Computed values

## reaction Al(Me-amd)* → Al* + Me-amd* on Al-terminated θ-CuAl2(001) precovered with 10.9 Al per nm², 1.46 nm² cell, Me-amd: N,N'-dimethylacetamidinate
optB88-vdW//rev-vdW-DF2 results
remark: this method puts whole depositions too far uphill; the surface itself rearranges; an adsorbed state may be short-lived
reaction energy (each species adsorbed separately): -0.15 eV

## a-InGaZnO4 (cooling rate 3 K/ps), O atom (bonded to 2 In and 1 Ga; 3.87 Å from the defect) at an O vacancy holding two H (charge 0; as two H on metals; the missing O was bonded to 2 In and 1 Zn; nearest metals In at 2.0 Å, In at 2.1 Å, Zn at 2.2 Å, Ga at 2.9 Å and Zn at 3.3 Å)
r2SCAN results
remark: such values missed their lab check; a learned potential made the glass
quadrupole coupling C_Q of ¹⁷O: 6.30 MHz
field-gradient asymmetry η: 0.12

## the reaction CNH2* → NH2* + C* on Si-terminated PtSi(011) (axes b < a < c)
RPBE//rev-vdW-DF2 results
remark: not checked against measurements; the surface itself rearranges
reaction energy (each species adsorbed separately): 0.21 eV

## M-phase (P21/c) ZrO2 (110) film with 5 layers of metal ions and vacuum on both sides, clean slab
one-shot HSE06 on r²SCAN+rVV10 orbitals and geometries results
remark: not checked against measurements; the k-mesh can miss a band edge
electron affinity (from the bulk band edge, face with the higher vacuum level): 1.59 eV
electron affinity (from the bulk band edge, face with the lower vacuum level): 1.55 eV

## clean TiN(100) surface, bis(ethylbenzene)molybdenum adsorbed on a full inhibitor layer of butylphosphonic acid (bound by BuPO3H2 → PC4H10O3* + ½ H2; 5.6 per nm²), 1.78 nm² supercell, gas pressure 10 Pa
transition-state theory on optB88-vdW//r²SCAN+rVV10 results
remark: not checked against measurements; with estimated vibrations
log10 of the equilibrium fractional coverage by the intact molecule, ignoring reactions (250 °C): -8.4

## gaseous Ca(OH), name: hydroxocalcium
binary-encounter-Bethe (BEB) theory on Hartree-Fock orbitals with an ωB97M-V threshold results
remark: not checked against measurements
electron-impact ionization rate coefficient (Maxwellian electrons, kT = 2 eV): 3.9e-15 m³/s
electron-impact ionization rate coefficient (Maxwellian electrons, kT = 3 eV): 1.3e-14 m³/s
electron-impact ionization rate coefficient (Maxwellian electrons, kT = 5 eV): 3.6e-14 m³/s
electron-impact ionization rate coefficient (Maxwellian electrons, kT = 10 eV): 9.2e-14 m³/s

## zircon-type HfSiO4, As replacing O
DD-RSH-CAM results
distance from the As atom to its nearest neighbour, O (charge +5): 1.68 Å
displacement of the As atom from the lattice site (charge +5): 1.43 Å
distance from the As atom to its nearest neighbour, O (charge +3): 1.81 Å
displacement of the As atom from the lattice site (charge +3): 1.18 Å
distance from the As atom to its nearest neighbour, O (charge +1): 1.90 Å
displacement of the As atom from the lattice site (charge +1): 0.81 Å

## amorphous InGaZnO_x (In/Ga/Zn molar ratio 5/1/3), H atom (neighbours In at 1.86 Å (which has 4 O), In at 2.08 Å (5 O); nearest O at 2.81 and 2.92 Å) at an O vacancy holding two H (charge 0; as two H on metals; the missing O was bonded to 3 In and 1 Zn; nearest metals In at 1.9 Å, In at 2.5 Å, In at 2.5 Å, Zn at 2.6 Å and In at 3.6 Å)
LAK on r²SCAN geometries results
remark: such values missed their lab check, which had only other elements; a learned potential made the glass
quadrupole coupling C_Q of ²H: 0.060 MHz
field-gradient asymmetry η: 0.09

## Al(CH3CH(CH2)CH3)3 adsorbed on Al-terminated RuAl(100) precovered with 14.9 Al per nm², lateral cell area: 1.61 nm²
RPBE//rev-vdW-DF2 results
remark: the same calculation in rev-vdW-DF2 missed its lab check on clean surfaces; an adsorbed state may be short-lived; the layer is metastable
adsorption energy (negative if bound): 0.44 eV

## greenockite (CdS), Sb replacing Cd, optimal growth conditions for doping, Sb at 0 eV and Cd at -1.04 eV on a chemical-potential scale where the pure elements are 0
r²SCAN+rVV10 with HSE06 band edges + a hydrogenic model with r²SCAN's band mass results
remark: not checked against measurements
formation energy with Fermi level at valence band top (charge 0): 1.97 eV

## initially bare Si0.5Ge0.5(100), with buckled dimers (p(2×2)), after adsorbing 8.2 F per nm², removal of one surface atom as SiF3(g), A = 1.23 nm² per surface cell
RPBE//r²SCAN+rVV10 results
remark: not checked against measurements; a rebuilt layer, which a real surface needn't reach; an upper bound; one random arrangement of the alloy
removal energy (at the easiest site found, with any ligands taken from the surface): 2.39 eV

## alpha-Si3N4, Pt replacing Si, 6c Wyckoff site, 4 N neighbors, mean distance 1.74 Å
r²SCAN with HSE06 band edges results
zero phonon line (electron capture at charge 0): 3.46 eV
relaxation energy (electron capture at charge 0): 0.76 eV
mean phonon energy (electron capture at charge 0): 89 meV
classical barrier to nonradiative capture (electron capture at charge 0): 2.43 eV
emission width at 300 K (electron capture at charge 0): 0.63 eV

## Si40O40N18C10H14 model of amorphous SiOCN with 11 at.% hydrogen, reaction Si-N + H2O → Si-OH + H-N of one molecule with one Si-N bond, one typical site, r(Si–N) = 1.76 Å, CN of attacked Si = 2 O + 2 N, CN of leaving N = 3 Si, θ(Si–N–Si) = 119°, 124° from the reacting bond
rev-vdW-DF2 on r²SCAN+rVV10 geometries results
remark: barely checked against measurements; the glass is a bond-switching model; probably about 0.2 eV too low, to judge by coupled cluster on molecules; includes a lasting rearrangement of the glass
transition-state energy (relative to the free gas and the empty glass): 1.41 eV

## m-HfO2, La–vacancy defect pair (La(Hf)–V(O)), 3-coordinate O site, mean O–Hf bond length 2.08 Å, spin-only moments 1 μB (charge +2) and 0 μB (charge +1)
DD-r²SCAN results
mass-weighted displacement ΔQ between the charge states (+2/+1): 3.60 amu^½ Å
largest displacement of an atom between the charge states (+2/+1): 0.27 Å

## oxygen interstitial in a-Ga2O3, where at net charge 0 the defect is a peroxide dumbbell, its two O ends bound to Ga at 1.97/2.01 Å and 1.88/2.12 Å respectively
HISS results
remark: a learned potential made the glass; not checked against measurements, and a related check on crystals missed; a single hole may be bound too weakly; one site in one model
transition level below conduction band (0/-1): 1.88 eV
transition level below conduction band (-1/-2): 2.78 eV
transition level above valence band (0/-1): 2.85 eV
transition level above valence band (-1/-2): 1.95 eV

## the reaction AlH2(acac)* → AlH(acac)* + H* on Ir(111), acac: acetylacetonate
harmonic transition-state theory on r²SCAN+rVV10//rev-vdW-DF2 results
remark: the same calculation in rev-vdW-DF2 missed its lab check on barriers
log10 of the backward rate constant in s⁻¹ (300 °C, per site at unit coverages): 12.3
log10 of the reaction probability per collision from the gas (300 °C): 0.0

## amorphous phase of Si2N2O, reaction Si-N + HBr → Si-Br + H-N of one molecule with one Si-N bond, for one 1.87 Å Si–N linkage singled out for a low-lying reaction product, its attacked Si joined to 1 O and 3 N and its outgoing N bridging 3 Si at 89° and 153° to the linkage
rev-vdW-DF2 on r²SCAN+rVV10 geometries results
remark: the same calculation in r2SCAN+rVV10 missed its lab check on reaction energies; a learned potential made the glass
reaction energy (from the free gas and the empty glass, negative if favourable): -0.69 eV

## rock salt-type AlN:Ca,Hf (4.17% Ca, 4.17% Hf, relative to all cations), zero stress, one Al44Ca2Hf2N48 special quasirandom structure (SQS)
r²SCAN+rVV10 results
remark: this method missed its lab check
energy relative to the wurtzite phase: 294.1 meV per formula unit

## polar Pca2₁ ZrO2 containing Er on 6.25% of cation sites together with compensating O-site vacancies on 1.56% of O sites, coherently strained (001) film, +2% biaxial, disorder represented by one Zr30Er2O63 quasirandom cell, single ferroelectric domain, 1-axis long, 3-axis parallel to the fluorite-referenced polarization
LDA results
remark: not checked against measurements
piezoelectric constant d33,f of a clamped film (along its normal): -6.33 pm/V

## Si, Au–B defect pair (Au(Si)–B(Si)), charge +1, spin 1/2, about C3v symmetry, nucleus: Si with 4 Si at 2.35 to 2.38 Å, 7.92 Å from the atom with the most spin, mean of 3 alike
PBEsol on HSE06 geometries results
remark: sensitive to the k-mesh; rough, as it's sensitive to the k-mesh; the isotropic part lacks core polarization
isotropic ²⁹Si hyperfine coupling a: -3.28 MHz
axial ²⁹Si hyperfine coupling b (A∥ = a + 2b): -1.25 MHz

## Ta(NtBu)(NMe2)3 adsorbed on α-cristobalite SiO2(101) with 4.9 single silanols per nm², molecularly adsorbed at 0.61 per nm²
r²SCAN+rVV10 results
remark: at best metastable, as a reacted form is lower in r2SCAN+rVV10
net Bader charge on the adsorbate: 0.11 e
vacuum level shift on adsorption: -0.72 eV

## cobalt interstitial in amorphous HfO2, Fermi level at the middle of the band gap
DD-PBE0 on r²SCAN geometries results
remark: not checked against measurements; a learned potential made the glass
most stable charge state: 2 e

## thermally driven ALD of molybdenum on Mo(321) with [MoCp(η3-C3H5)(CO)2] in the first half-cycle and O2 in the second, doses: 10 Pa for 2 s then 100 Pa for 10 s, with 5 s purges
a mean-field microkinetic model on r²SCAN+rVV10//rev-vdW-DF2 (worse than guessing on published processes) results
remark: this model missed its lab check; every site acts as a step edge in the model; the precursor already loosens a ligand as it lands; the model has no sink for the precursor's carbon, so any that stays limits growth; saturation is unsure, as dense layers rebuild the surface
lowest temperature of the ALD window (scanned from 50 to 400 °C): 350 °C

## Ti in P63/mmc, No. 194, Mn interstitial
r2SCAN results
magnetic moment of Mn: 0.0 μB
relaxation volume: 13.1 Å³
shortest Mn-Ti distance: 2.05 Å